Compound; System; Functional; Remark; log10 of the uptake rate ratio of W(110) to SiO2 at 150 °C; log10 of the uptake rate ratio of W(110) to SiO2 at 250 °C; log10 of the uptake rate ratio of W(110) to SiO2 at 350 °C
clean W(110) surface versus an a-SiO2 surface with 4.1 OH groups per nm²; initial uptake of bis(2,4-dimethylpentadienyl)ruthenium with no inhibitor, precursor pressure of 10 Pa; transition-state theory on rev-vdW-DF2//r2SCAN+rVV10 (no better than guessing on published processes); "this method missed its lab check on sticking probabilities; first steps on ideal surfaces, not a film's selectivity; one patch of a glass that a learned potential made; the slab has a lower form; this approach missed its lab check on selectivity; uptake on SiO2 is rough; uptake on W(110) may be too high"; 9.5; 8.4; 7.9